Calculated properties

Compound; Space group; System; Method; Volume [Å³/atom]
antifluorite GeMg₂; -; at 0.5 GPa; DFT (LDA); 20.9
Ni4SiGe3; Pm; -; DFT-PBEsol; 12.8
Co2PtNiGe8; C2/m; -; PET-OMat-S (machine-learned potential); 16.1
O₅RuW; Amm2; -; DFT-PBEsol; 12.8